## BiSbSSe₂ (P3m1, No. 156)
rVV10 results
volume: 28.6 Å³ per atom

## HgMg₃Te₄ (Amm2, No. 38)
HSE06 results
computed smallest direct gap: 1.696 eV

## SrZnSb (P6₃/mmc, No. 194)
BEEF-vdW results
density of states within about 0.2 eV of the Fermi level: 0.768 states/eV per atom

## CaCo2Ge2 (I4/mmm)
SOGGA results
volume: 15.5 Å³ per atom